We ran r2SCAN+rVV10 on monoclinic AgBSe2 (P21) and found that its average Ag Bader charge is 0.32 e, its average B Bader charge is 0.80 e and its average Se Bader charge is -0.56 e.